Relaxed structures from a DFT study of these cases:
- an O vacancy near the interface of amorphous SiO2 on amorphous InGaZnO4 (model 2)
- an O vacancy with added H near the interface of amorphous SiO2 on amorphous InGaZnO4 (model 2)

They can include metastable forms and reference structures, such as a clean host or a free molecule. Learned potentials proposed many of the starting structures, and made any amorphous part.

A periodic cell (Ga20In20O149Si35Zn20, charge +2), relaxed in r2SCAN:
244
Lattice="11 0 0 0 11 0 0 0 26.7144" pbc="T T T"
O 4.783 3.109 0.011
O 6.986 1.403 0.111
O 3.442 8.949 0.065
In 0.003 8.971 0.058
In 8.491 5.76 0.17
Zn 9.02 1.104 0.254
O 7.276 3.928 0.521
Zn 10.721 3.436 0.666
O 6.779 6.878 0.731
O 6.756 9.44 0.844
Zn 5.892 0.156 0.998
O 9.725 10.453 0.955
Ga 2.534 10.438 1.113
Zn 2.605 7.465 1.193
O 9.67 7.686 1.177
O 3.973 6.233 1.696
O 9.501 2.326 1.784
Zn 2.315 2.479 1.841
O 1.414 9.09 1.79
O 4.22 10.942 1.776
O 0.997 4.008 2.042
O 9.12 5.256 2.134
O 1.605 0.758 2.163
In 8.454 9.184 2.235
Zn 10.691 6.551 2.38
Zn 10.551 0.675 2.474
In 7.902 3.402 2.612
In 5.738 6.644 2.59
O 1.489 6.794 2.92
O 3.545 3.311 2.978
In 2.866 5.231 3.217
O 6.592 1.963 3.337
O 7.488 7.616 3.443
Ga 4.562 10.23 3.484
O 8.949 10.775 3.513
O 6.763 5.052 3.653
Ga 1.627 8.549 3.651
O 3.52 8.732 3.712
O 6.376 10.165 3.726
In 0.082 3.607 3.866
Ga 8.501 5.947 3.875
Zn 4.827 2.382 4.049
O 0.164 1.619 4.248
Zn 1.91 0.794 4.305
Ga 7.368 0.644 4.416
O 9.146 4.054 4.429
O 4.453 6.256 4.431
O 10.08 6.726 4.421
O 3.86 0.612 4.486
O 0.906 9.987 4.617
O 1.563 4.65 5.09
Zn 6.899 8.669 5.119
Zn 10.069 0.072 5.165
Ga 5.742 5.153 5.354
Ga 3.724 7.718 5.469
O 1.794 7.764 5.546
O 8.626 1.347 5.63
O 4.582 3.644 5.609
O 5.035 9.029 5.947
Ga 2.78 3.617 6.143
O 6.661 6.76 6.139
O 8.331 9.576 6.081
O 6.168 0.982 6.234
In 0.245 6.358 6.157
O 2.361 1.803 6.278
In 9.023 3.256 6.434
O 7.042 4.255 6.441
In 4.3 0.092 6.525
Ga 1.095 9.492 6.473
O 10.997 10.991 6.934
O 9.552 5.344 7.139
O 3.986 6.701 7.061
Zn 7.847 0.415 7.282
Zn 6.13 2.711 7.286
O 2.701 9.885 7.267
Ga 0.888 1.513 7.422
O 10.892 3.059 7.415
Ga 7.733 5.827 7.359
Zn 5.565 7.796 7.503
O 10.878 8.338 7.458
Ga 9.06 8.861 7.575
O 2.807 4.131 7.897
O 8.03 2.301 8.127
O 1.084 6.142 8.229
Ga 2.979 5.955 8.379
O 8.204 7.446 8.391
O 4.406 0.67 8.601
Zn 0.007 4.542 8.691
O 8.392 10.169 8.766
Zn 3.336 2.542 8.895
O 5.405 3.105 9.034
O 1.655 1.491 9.101
O 7.181 5.295 9.11
O 5.418 8.806 9.057
In 3.525 9.775 9.197
Ga 0.671 7.865 9.266
O 2.584 7.82 9.623
Ga 8.595 2.767 9.796
Ga 5.635 4.693 9.95
O 4.118 5.766 9.866
Ga 8.715 6.224 9.858
O 0.547 9.64 10.035
Zn 9.881 10.629 9.971
O 9.948 1.566 10.142
O 9.493 4.44 10.173
O 10.328 7.136 10.282
In 7.073 9.013 10.255
In 5.255 1.39 10.459
Ga 0.668 2.089 10.511
O 1.04 3.909 10.827
O 3.679 2.716 10.881
O 7.367 2.22 11.095
O 3.504 10.694 11.087
Ga 3.659 7.168 11.156
O 7.88 7.191 11.221
O 6.124 10.668 11.322
O 8.765 9.812 11.496
Ga 2.733 4.016 11.665
O 5.901 4.806 11.792
In 1.566 10.239 11.773
O 5.283 7.902 11.863
Zn 10.61 4.725 11.973
O 0.843 1.204 12.084
O 2.929 5.803 12.271
In 9.646 8.012 12.276
In 7.723 0.482 12.373
O 2.716 8.418 12.386
Zn 6.934 3.447 12.668
In 4.488 9.722 12.7
In 6.664 6.483 12.794
O 10.773 6.367 12.92
Zn 1.444 7.173 13.195
O 0.223 9.201 13.285
O 6.228 1.863 13.435
O 2.577 3.536 13.449
O 8.112 4.736 13.595
O 10.382 3.415 13.651
In 1.103 2.055 13.946
O 8.127 7.623 13.903
O 2.205 10.823 13.874
O 8.67 0.621 14.106
In 3.424 5.199 14.285
O 5.514 10.542 14.255
O 5.238 6.359 14.46
Si 0.97 10.016 14.506
Si 9.215 4.054 14.588
Si 5.605 1.083 14.713
O 10.985 0.166 15.118
O 4.156 1.73 15.071
O 2.15 6.598 15.183
Si 8.104 8.109 15.441
Si 9.375 10.958 15.354
O 8.368 3.077 15.576
O 3.943 8.457 15.565
O 9.02 9.404 15.563
Si 5.198 7.441 15.698
O 1.331 9.01 15.701
O 1.72 2.582 15.822
O 9.949 4.983 15.776
O 6.545 8.272 15.87
Si 2.463 7.945 16.038
O 6.47 1.329 16.091
Si 3.271 2.53 16.128
O 3.972 4.112 16.198
Si 7.886 1.92 16.584
O 8.641 7.06 16.581
O 8.995 0.762 16.707
Si 9.586 5.883 17.021
O 4.822 6.524 16.992
Si 4.689 4.983 17.41
O 3.444 1.948 17.626
O 6.202 4.499 17.668
O 2.476 7.854 17.669
O 1.25 0.331 18.035
O 7.808 2.552 18.105
O 10.735 6.162 18.153
O 10.505 9.126 18.279
O 8.713 5.055 18.451
Si 2.223 1.504 18.58
Si 7.37 3.986 18.631
O 3.778 4.865 18.718
Si 0.315 10.266 18.88
O 1.399 2.798 19.091
Si 2.786 8.264 19.163
Si 10.012 5.622 19.512
O 4.023 9.287 19.544
O 1.713 9.462 19.821
O 3.022 0.867 19.856
O 10.69 0.207 20.08
O 2.864 6.963 20.089
O 7.006 4.101 20.18
Si 3.477 5.465 20.192
O 10.763 4.444 20.274
Si 3.097 10.37 20.364
Si 1.136 3.549 20.487
O 9.478 6.719 20.567
O 2.347 4.55 20.866
O 4.866 5.479 21.014
O 7.572 8.539 21.216
O 8.216 0.052 21.276
Si 9.839 10.841 21.39
Si 6.157 4.621 21.476
Si 9.048 7.961 21.501
O 10.068 9.202 21.635
O 1.042 2.481 21.675
O 3.223 10.432 21.946
Si 7.303 9.942 22.041
O 5.735 10.15 22.166
O 5.669 3.324 22.287
O 7.147 5.573 22.326
O 10.344 0.759 22.618
Si 0.435 1.881 23.046
Si 4.432 10.625 23.017
O 8.826 7.46 23.151
O 9.564 5.092 23.314
O 4.785 1.128 23.466
Si 8.18 5.86 23.531
O 7.961 9.838 23.541
Si 5.207 2.668 23.685
O 10.893 3.124 23.895
O 1.467 1.184 24.082
O 3.876 3.39 24.277
O 0.992 5.565 24.273
O 3.985 9.759 24.276
Si 10.667 4.622 24.408
Si 8.877 8.78 24.357
O 6.425 2.873 24.748
O 3.108 7.232 24.732
O 10.357 9.088 24.771
O 7.608 5.793 24.975
Si 3.945 8.514 25.32
Si 2 6.213 25.384
O 5.514 8.119 25.44
O 8.074 8.28 25.643
Si 1.224 1.218 25.703
Si 3.457 3.483 25.839
O 10.143 4.678 25.954
O 2.772 4.92 26.074
O 10.8 1.776 26.206
O 2.37 2.318 26.313
O 1.533 10.739 26.266
Si 6.387 2.883 26.391
O 1.208 7.046 26.52
Si 6.697 8.196 26.509

A periodic cell (Ga20In20O149Si35Zn20, charge -1, net moment 1 μB), relaxed in r2SCAN:
244
Lattice="11 0 0 0 11 0 0 0 26.7144" pbc="T T T"
O 6.973 1.45 0.104
In 8.413 5.794 0.113
In 10.993 9.028 0.075
O 3.511 9.056 0.125
Zn 9.014 1.145 0.229
O 7.248 3.954 0.517
Zn 10.71 3.508 0.633
O 6.731 6.93 0.752
O 6.783 9.504 0.907
Zn 5.911 0.214 1.036
O 9.739 10.533 0.99
Ga 2.544 10.517 1.12
Zn 2.655 7.56 1.235
O 9.715 7.781 1.27
O 3.956 6.248 1.684
O 4.225 0.04 1.803
O 9.505 2.388 1.766
Zn 2.333 2.547 1.762
O 1.438 9.166 1.809
O 1 4.06 2.026
O 9.07 5.312 2.103
O 1.611 0.84 2.163
In 8.48 9.218 2.269
Zn 10.687 6.556 2.379
Zn 10.542 0.731 2.458
In 7.878 3.43 2.585
In 5.712 6.673 2.597
O 3.562 3.343 2.931
O 1.48 6.832 2.933
In 2.838 5.247 3.196
O 6.581 1.97 3.323
O 7.466 7.638 3.462
Ga 4.55 10.256 3.479
O 8.925 10.815 3.536
O 6.73 5.062 3.639
Ga 1.615 8.584 3.646
O 3.519 8.751 3.706
In 0.056 3.628 3.834
O 6.352 10.181 3.759
Ga 8.474 5.971 3.851
Zn 4.805 2.391 4.016
O 0.141 1.641 4.245
Zn 1.894 0.825 4.28
Ga 7.344 0.663 4.429
O 9.116 4.064 4.405
O 4.424 6.261 4.425
O 10.056 6.732 4.423
O 3.84 0.629 4.49
O 0.895 10.013 4.618
O 1.551 4.648 5.082
Zn 6.87 8.676 5.124
Zn 10.065 0.095 5.158
Ga 5.715 5.141 5.332
Ga 3.702 7.716 5.466
O 1.778 7.783 5.544
O 8.609 1.347 5.646
O 4.557 3.635 5.593
O 5.011 9.018 5.967
Ga 2.759 3.613 6.14
In 0.235 6.336 6.129
O 6.632 6.737 6.13
O 8.294 9.574 6.102
O 6.154 0.97 6.229
O 2.343 1.796 6.287
In 9.011 3.249 6.419
O 7.019 4.229 6.419
In 4.276 0.085 6.518
Ga 1.069 9.482 6.469
O 10.964 10.975 6.937
O 3.957 6.68 7.048
O 9.529 5.312 7.138
Zn 7.831 0.393 7.288
Zn 6.12 2.691 7.272
Ga 7.711 5.799 7.336
O 2.668 9.886 7.267
Ga 0.871 1.487 7.424
O 10.868 3.023 7.419
Zn 5.55 7.757 7.498
O 10.852 8.321 7.452
Ga 9.033 8.843 7.582
O 2.793 4.112 7.9
O 8.02 2.276 8.134
O 1.052 6.103 8.203
Ga 2.951 5.946 8.373
O 8.182 7.411 8.371
O 4.394 0.626 8.594
Zn 10.964 4.519 8.661
O 8.356 10.137 8.787
Zn 3.318 2.508 8.882
O 5.378 3.065 9.012
O 1.639 1.443 9.104
O 7.161 5.255 9.085
O 5.399 8.75 9.061
Ga 0.645 7.82 9.239
In 3.516 9.719 9.179
O 2.557 7.758 9.578
Ga 8.576 2.716 9.81
O 4.123 5.744 9.837
Ga 8.691 6.184 9.826
Ga 5.62 4.648 9.927
O 0.494 9.583 10.041
Zn 9.832 10.584 10.002
O 9.93 1.519 10.187
O 9.471 4.396 10.16
O 10.311 7.075 10.257
In 7.029 8.964 10.29
In 5.243 1.333 10.439
Ga 0.664 2.012 10.53
O 3.664 2.649 10.869
O 1.024 3.824 10.863
O 7.331 2.171 11.103
Ga 3.665 7.097 11.143
O 3.485 10.613 11.07
O 7.865 7.138 11.194
O 6.092 10.624 11.342
O 8.738 9.756 11.523
Ga 2.723 3.932 11.68
O 5.867 4.75 11.762
In 1.557 10.136 11.75
Zn 10.567 4.699 11.918
O 5.276 7.865 11.873
O 0.879 1.115 12.111
O 2.945 5.71 12.264
In 9.648 7.959 12.252
O 2.692 8.294 12.315
In 7.67 0.431 12.405
Zn 6.873 3.391 12.67
In 6.667 6.425 12.77
In 4.407 9.663 12.75
O 10.764 6.314 12.883
Zn 1.44 7.084 13.2
O 0.283 9.08 13.326
O 6.192 1.814 13.493
O 2.571 3.441 13.461
O 8.043 4.738 13.526
O 10.311 3.463 13.616
O 8.154 7.594 13.85
O 2.407 10.543 13.814
O 8.961 0.758 13.883
In 0.938 2.113 13.902
O 5.556 10.462 14.248
In 3.428 5.118 14.283
O 5.26 6.243 14.415
Si 1.114 9.889 14.498
Si 9.134 4.095 14.565
Si 5.606 0.988 14.766
O 0.138 0.091 15.03
Si 9.499 0.017 15.176
O 4.159 1.579 15.222
O 2.155 6.536 15.161
O 8.251 3.046 15.441
Si 8.17 8.123 15.375
O 8.93 9.533 15.369
O 4.03 8.265 15.643
O 9.807 5.017 15.738
Si 5.293 7.25 15.713
O 1.623 2.444 15.766
O 6.611 8.132 15.846
O 1.427 8.958 15.774
O 6.573 1.157 16.078
Si 3.156 2.419 16.142
Si 2.517 7.823 16.098
O 3.816 4.01 16.185
O 9.166 0.827 16.531
Si 7.95 1.886 16.517
O 8.917 7.273 16.517
O 5.074 6.217 16.948
Si 9.352 5.828 17.063
Si 4.582 4.769 17.451
O 3.215 1.945 17.681
O 2.55 7.695 17.714
O 8.112 5.121 17.839
O 5.816 3.883 17.914
O 7.925 2.478 18.025
O 10.514 6.03 18.168
O 0.834 0.7 18.332
Si 7.322 3.887 18.515
O 3.568 4.964 18.669
Si 2.038 1.742 18.762
Si 3.642 8.101 18.89
O 1.393 3.145 19.23
O 9.906 9.706 19.218
O 3.525 9.621 19.43
Si 0.005 10.894 19.485
Si 10.955 6.387 19.701
O 2.846 1.106 20.015
O 7.294 3.991 20.123
Si 3.678 5.527 20.196
O 3.34 7.109 20.157
O 10.204 1.025 20.353
O 1.166 10.152 20.366
O 0.047 4.974 20.546
O 9.892 7.388 20.462
Si 2.723 10.564 20.474
Si 9.408 8.923 20.598
Si 1.25 3.888 20.663
O 5.171 5.375 20.748
O 7.814 8.968 20.966
O 2.612 4.689 21.053
Si 6.413 4.552 21.37
O 7.911 0.482 21.74
Si 9.539 0.514 21.748
O 1.054 2.749 21.785
O 9.979 9.911 21.808
O 3.237 10.49 21.978
O 5.797 3.325 22.222
O 5.723 9.908 22.241
Si 7.322 10 22.157
O 7.285 5.538 22.277
O 10.084 1.455 22.934
Si 4.474 10.616 22.992
Si 0.494 2.225 23.195
O 4.946 1.117 23.34
O 9.581 4.992 23.406
O 8.816 7.424 23.373
Si 8.238 5.909 23.536
Si 5.298 2.664 23.595
O 7.91 9.781 23.658
O 1.417 1.208 24.061
O 3.922 3.339 24.176
O 0.455 3.481 24.185
O 0.92 6.004 24.271
O 3.975 9.917 24.348
Si 8.889 8.693 24.381
Si 10.756 4.889 24.489
O 6.459 2.874 24.718
O 3.192 7.375 24.772
O 10.335 9.173 24.835
O 7.548 5.683 24.947
Si 2.044 6.388 25.375
Si 4.005 8.662 25.362
O 5.577 8.286 25.458
Si 1.214 1.27 25.684
Si 3.456 3.53 25.716
O 8.15 8.255 25.778
O 2.76 4.977 25.886
O 10.225 4.891 26.039
O 10.784 1.835 26.186
O 2.375 2.38 26.267
Si 6.375 2.924 26.348
O 1.541 10.81 26.278
O 4.768 3.194 26.646
O 1.299 7.153 26.584
Si 6.737 8.271 26.554

A periodic cell (Ga20In20O149Si35Zn20), relaxed in r2SCAN:
244
Lattice="11 0 0 0 11 0 0 0 26.7144" pbc="T T T"
O 6.953 1.46 0.073
In 8.381 5.773 0.067
O 3.528 9.092 0.15
In 10.988 9.073 0.09
Zn 9.002 1.185 0.223
O 7.246 3.948 0.494
Zn 10.708 3.545 0.626
O 6.73 6.92 0.756
Zn 5.88 0.192 0.942
O 6.781 9.499 0.905
O 9.726 10.582 0.998
Ga 2.55 10.55 1.133
Zn 2.659 7.591 1.233
O 9.737 7.855 1.325
Zn 2.335 2.583 1.748
O 3.959 6.28 1.694
O 4.236 0.079 1.805
O 9.51 2.425 1.776
O 1.45 9.201 1.827
O 0.997 4.102 2.028
O 9.063 5.347 2.081
O 1.62 0.875 2.181
In 8.475 9.262 2.278
Zn 10.698 6.582 2.363
Zn 10.547 0.763 2.456
In 7.877 3.461 2.577
In 5.72 6.693 2.601
O 1.486 6.859 2.941
O 3.532 3.362 2.965
In 2.84 5.279 3.198
O 6.594 2.021 3.362
O 7.466 7.662 3.469
Ga 4.569 10.289 3.474
O 6.742 5.088 3.641
Ga 1.629 8.612 3.65
O 8.935 10.846 3.551
O 3.535 8.784 3.721
In 0.057 3.645 3.82
Ga 8.486 5.999 3.834
O 6.368 10.207 3.771
Zn 4.808 2.419 4.021
Zn 1.91 0.854 4.28
O 0.151 1.669 4.257
Ga 7.357 0.695 4.438
O 9.13 4.087 4.401
O 4.436 6.284 4.423
O 10.068 6.739 4.426
O 3.858 0.65 4.501
O 0.914 10.037 4.629
O 1.541 4.668 5.091
Zn 6.883 8.701 5.131
Zn 10.083 0.117 5.16
Ga 5.726 5.162 5.335
Ga 3.716 7.74 5.466
O 1.788 7.799 5.55
O 4.559 3.667 5.597
O 8.627 1.367 5.658
O 5.03 9.033 5.98
Ga 2.762 3.639 6.144
In 0.242 6.354 6.132
O 6.644 6.75 6.134
O 8.309 9.588 6.113
O 6.173 0.983 6.241
O 2.355 1.821 6.285
In 9.03 3.269 6.418
O 7.035 4.242 6.412
In 4.3 0.092 6.522
Ga 1.085 9.5 6.473
O 10.979 10.99 6.941
O 3.971 6.69 7.036
O 9.547 5.327 7.126
Zn 7.86 0.403 7.297
Zn 6.151 2.703 7.273
Ga 7.73 5.811 7.33
O 2.687 9.901 7.272
Ga 0.886 1.502 7.421
O 10.884 3.038 7.424
Zn 5.562 7.763 7.503
O 10.866 8.335 7.453
Ga 9.045 8.852 7.592
O 2.804 4.127 7.908
O 8.043 2.286 8.136
O 1.064 6.109 8.189
Ga 2.969 5.968 8.37
O 8.197 7.416 8.37
O 4.419 0.629 8.598
Zn 0.006 4.515 8.684
O 8.37 10.139 8.8
Zn 3.34 2.514 8.874
O 5.401 3.074 9.008
O 1.667 1.441 9.092
O 7.19 5.252 9.074
O 5.412 8.749 9.069
Ga 0.659 7.825 9.236
In 3.532 9.728 9.185
O 2.571 7.755 9.555
Ga 8.604 2.708 9.814
O 4.17 5.768 9.814
Ga 8.71 6.182 9.825
Ga 5.652 4.655 9.925
Zn 9.838 10.576 10.027
O 0.507 9.58 10.053
O 9.959 1.51 10.18
O 9.492 4.392 10.157
O 10.325 7.077 10.243
In 7.034 8.955 10.309
In 5.285 1.348 10.431
Ga 0.694 1.986 10.528
O 1.038 3.809 10.833
O 3.691 2.641 10.857
O 7.358 2.163 11.101
Ga 3.699 7.089 11.137
O 3.493 10.597 11.078
O 7.88 7.127 11.193
O 6.108 10.634 11.324
O 8.743 9.741 11.536
Ga 2.732 3.913 11.664
O 5.91 4.746 11.757
In 1.571 10.107 11.77
Zn 10.583 4.673 11.918
O 5.306 7.871 11.875
O 0.91 1.094 12.11
O 2.984 5.685 12.234
In 9.66 7.945 12.26
O 2.714 8.268 12.29
In 7.665 0.41 12.44
Zn 6.93 3.395 12.671
In 6.687 6.419 12.785
In 4.412 9.654 12.767
O 10.781 6.298 12.856
Zn 1.459 7.063 13.191
O 0.317 9.039 13.342
O 2.563 3.425 13.435
O 6.244 1.825 13.495
O 10.331 3.465 13.613
O 8.07 4.738 13.557
O 8.167 7.583 13.847
O 2.447 10.476 13.829
O 9.014 0.736 13.868
In 0.935 2.097 13.9
O 5.633 10.467 14.206
In 3.45 5.088 14.257
O 5.269 6.23 14.418
Si 1.148 9.841 14.526
Si 9.174 4.101 14.591
Si 5.653 0.987 14.762
O 0.174 0.055 15.03
O 2.168 6.512 15.092
O 4.187 1.552 15.172
Si 9.532 10.992 15.172
Si 8.172 8.111 15.376
O 8.95 9.512 15.356
O 8.319 3.038 15.473
O 1.65 2.42 15.744
O 9.869 5.029 15.749
Si 5.295 7.24 15.72
O 4.024 8.242 15.656
O 6.608 8.134 15.828
O 1.446 8.912 15.813
O 6.615 1.156 16.075
Si 3.185 2.382 16.108
O 3.849 3.978 16.128
Si 2.524 7.75 16.098
O 9.201 0.796 16.527
Si 7.998 1.87 16.538
O 8.894 7.25 16.519
O 5.073 6.221 16.965
Si 9.427 5.844 17.082
Si 4.678 4.71 17.372
O 3.261 1.864 17.623
O 5.99 3.864 17.646
O 2.563 7.442 17.672
O 8.269 5.088 17.926
O 7.999 2.44 18.058
O 10.602 6.151 18.151
O 0.859 0.617 18.348
Si 7.38 3.867 18.484
O 3.757 4.717 18.667
Si 2.152 1.568 18.755
O 9.903 9.657 19.247
O 1.564 2.971 19.307
Si 2.714 7.552 19.297
Si 10.98 10.872 19.507
Si 10.895 6.415 19.733
O 3.055 0.735 19.819
O 3.283 9.009 19.75
O 1.218 7.324 19.875
O 7.141 4.008 20.068
Si 3.716 5.587 20.055
O 10.152 1.01 20.336
O 0.126 4.948 20.42
O 9.751 7.319 20.471
O 1.099 10.2 20.479
Si 2.697 10.323 20.523
Si 1.341 3.875 20.63
Si 9.357 8.89 20.622
O 5.17 5.613 20.752
O 2.668 4.75 20.976
O 7.766 8.986 20.991
Si 6.353 4.662 21.334
O 7.905 0.503 21.797
Si 9.533 0.509 21.757
O 1.121 2.797 21.812
O 9.93 9.891 21.83
O 3.197 10.431 22.036
O 5.687 3.475 22.211
O 7.328 5.57 22.216
Si 7.304 10.021 22.19
O 5.705 9.958 22.274
O 10.129 1.459 22.914
Si 4.45 10.666 23.007
Si 0.522 2.248 23.194
O 4.87 1.202 23.257
O 9.599 5.012 23.383
O 8.841 7.438 23.379
Si 8.25 5.923 23.499
Si 5.231 2.738 23.56
O 7.874 9.773 23.697
O 1.437 1.24 24.084
O 3.867 3.392 24.188
O 0.454 3.498 24.198
O 0.922 6.034 24.276
Si 8.886 8.702 24.393
O 4.021 10.011 24.416
Si 10.762 4.912 24.479
O 6.404 2.895 24.688
O 3.17 7.447 24.775
O 7.534 5.672 24.897
O 10.318 9.213 24.859
Si 2.036 6.44 25.38
Si 4.012 8.712 25.377
O 5.572 8.285 25.469
Si 1.209 1.307 25.699
Si 3.435 3.583 25.731
O 8.16 8.216 25.791
O 2.756 5.037 25.914
O 10.218 4.921 26.031
O 10.776 1.866 26.201
O 2.353 2.434 26.3
Si 6.35 2.936 26.318
O 1.538 10.85 26.302
O 4.753 3.228 26.649
O 1.288 7.2 26.594
Si 6.74 8.261 26.554
